Calculated properties

With r2SCAN, we obtain for Na₃Ag₃SbAs [R3m, #160] a reciprocal of the direction-averaged inverse hole effective mass of 0.298 m0, a highest Γ-point phonon frequency of the simulation cell of 240.3 cm-1 and a Na₃Ag₃Sb₂–Na₃Ag₃As₂ mixing energy (R3̄m endmembers as reference) of 3.212 meV/atom.